DFT results

When the gas-phase reaction RuCp2 + Si(OH)4 → Ru(OSi(OH)3)Cp + CpH (second reactant: a molecular model of a silanol, in a model with no Si-H; surface modeled: silica) is calculated with ωB97X-D3(BJ) (remark: the new group bends back onto the metal, which a surface may not allow), the reaction entropy change ΔS at 298 K and a pressure of 1 bar is 35.0 J/(mol K) and the change in zero-point energy on reaction is -2.7 kJ/mol.

We ran ωB97X-D3(BJ) on the gas-phase protolysis BCl3 + (CH3)2NNH2 → BCl2NHN(CH3)2 + HCl and found that its reaction entropy change ΔS at 298 K and a pressure of 1 bar is -20.9 J/(mol K) and its change in zero-point energy on reaction is -9.3 kJ/mol.

When the gas-phase reaction between MoBr4 and atomic H yielding MoBr3 and HBr by abstraction is calculated with ωB97X-D3(BJ), the reaction entropy change ΔS at 298 K and a pressure of 1 bar is 52.0 J/(mol K) and the change in zero-point energy on reaction is 13.3 kJ/mol.

When the gas-phase oxidative addition Rh(C2H4)(acac) + SiH2Cl2 → RhH(SiHCl2)(C2H4)(acac) (acac: acetylacetonate) is calculated with ωB97X-D3(BJ) (remark: the bond is only partly broken in the product), the reaction entropy change ΔS at 298 K and a pressure of 1 bar is -181.4 J/(mol K) and the change in zero-point energy on reaction is 8.2 kJ/mol.

When the gas-phase oxidative addition Ir(hfac)(CO)2 + H2 → IrH2(hfac)(CO)2 (hfac: hexafluoroacetylacetonate) is calculated with ωB97X-D3(BJ), the reaction entropy change ΔS at 298 K and a pressure of 1 bar is -108.0 J/(mol K) and the change in zero-point energy on reaction is 18.7 kJ/mol.

When the abstraction reaction TaCl5 + SiCl3 → TaCl4 + SiCl4 in the gas phase is calculated with ωB97X-D3(BJ), the reaction entropy change ΔS at 298 K and a pressure of 1 bar is -3.9 J/(mol K) and the change in zero-point energy on reaction is 1.4 kJ/mol.

We ran ωB97X-D3(BJ) on RhCl(CO)2 + NH3 → RhH(NH2)Cl(CO)2 (gas phase, oxidative addition) and found that its reaction entropy change ΔS at 298 K and a pressure of 1 bar is -150.7 J/(mol K) and its change in zero-point energy on reaction is 1.9 kJ/mol.

We ran ωB97X-D3(BJ) on the gas-phase abstraction Ru(PhEt)(chd) + OH → Ru(cyclo[CH2CHCHCHCHCH])(PhEt) + H2O (PhEt: ethylbenzene, chd: 1,3-cyclohexadiene) and found that its reaction entropy change ΔS at 298 K and a pressure of 1 bar is 17.9 J/(mol K) and its change in zero-point energy on reaction is -3.4 kJ/mol.

When CuCl + SiH4 → CuH(SiH3)Cl (gas phase, oxidative addition) is calculated with ωB97X-D3(BJ) (remark: a species has a lower, rearranged form; a species is a high-lying triplet, not what would really form), the reaction entropy change ΔS at 298 K and a pressure of 1 bar is -84.3 J/(mol K) and the change in zero-point energy on reaction is -5.8 kJ/mol.

We ran ωB97X-D3(BJ) on the silylation channel of the gas-phase TaCl5 + Si2H6 reaction leading to Ta(SiH3)Cl4 + SiH3Cl and found that its reaction entropy change ΔS at 298 K and a pressure of 1 bar is 14.2 J/(mol K) and its change in zero-point energy on reaction is 2.4 kJ/mol.

When the gas-phase ligand exchange Ir(acac)(CO)2 + AlI3 → IrI(CO)2 + Al(acac)I2 (acac: acetylacetonate) is calculated with ωB97X-D3(BJ), the reaction entropy change ΔS at 298 K and a pressure of 1 bar is 22.7 J/(mol K) and the change in zero-point energy on reaction is -1.2 kJ/mol.

We ran ωB97X-D3(BJ) on the gas-phase ligand-exchange reaction MoBr4 + AlH(CH3)2 → MoHBr3 + Al(CH3)2Br and found that its reaction entropy change ΔS at 298 K and a pressure of 1 bar is 18.6 J/(mol K) and its change in zero-point energy on reaction is 2.6 kJ/mol.